Computed values

compound & case & theory & remark & result \\
\hline
one adsorbed Ag atom on the bare (110) surface of NiAl & - & transition-state theory on r²SCAN+rVV10 & this method missed its lab check on barriers & site-to-site jump frequency per path along the easiest direction at 25 °C 6.3e+06 s⁻¹; site-to-site jump frequency per path along the easiest direction at 100 °C 7.7e+07 s⁻¹; site-to-site jump frequency per path along the easiest direction at 250 °C 1.3e+09 s⁻¹; site-to-site jump frequency per path along the easiest direction at 400 °C 6.5e+09 s⁻¹ \\
amorphous In-Zn oxide (In:Zn = 2:1) & In atom (neighbours O at 2.13, 2.17, 2.17 and 2.18 Å; nearest metal Zn at 3.10 Å; 2.05 Å from the defect) with the most spin in its sphere at an O vacancy holding one H (charge 0; as H on metal; the missing O was bonded to 2 In and 1 Zn; nearest metals In at 2.1 Å, In at 2.2 Å, Zn at 2.8 Å, In at 3.5 Å and Zn at 3.7 Å) & HSE06 on r²SCAN geometries & not checked against measurements; a learned potential made the glass; it may ionize in a larger cell; this method's Ga and In couplings were 30 to 70% too small in two measured radicals; the isotropic part lacks core polarization; this form is never the stable one in HSE06 & A_iso(¹¹⁵In) 5174 MHz; ¹¹⁵In hyperfine interaction along the principal axis of weakest coupling 5080 MHz; principal hyperfine parameter A_ii of ¹¹⁵In (second largest in magnitude) 5086 MHz; largest-magnitude eigenvalue of the In-115 hyperfine matrix 5356 MHz \\
one Ne atom on free-standing monolayer 1H-MoS2 with a vacancy of one Mo and all its six S neighbours & at the transition state for permeation & HSE06-D3(BJ) on r²SCAN+rVV10 geometries & - & M_tot (spin) 4 μB; magnitude of the largest atomic moment opposing the main one, in its PAW sphere 0.56 μB; largest local magnetic moment (magnitude, within the PAW sphere) 1.20 μB; calculated Γ-point energy gap E_g in a supercell with 74 sheet atoms 0.82 eV \\
hexagonal gallium nitride & Mn at the Ga position complexed with a N vacancy defect, charge +2, spin 3/2, about Cs symmetry, nucleus: Ga with 3 N at 1.89 to 1.90 Å, 3.48 Å from the atom with the most spin, mean of 2 alike & HSE06 hybrid DFT & may be spin-contaminated & ⁶⁹Ga quadrupole coupling constant 82.9 MHz; η_Q 0.04; site spin magnetisation (Voronoi-cell integration) -0.152 electrons; N_s↑ − N_s↓ in the atom's PAW sphere -0.005 electrons; local p-channel spin population (PAW-sphere projection) -0.038 electrons; d-orbital spin population in the atom's PAW sphere -0.007 electrons \\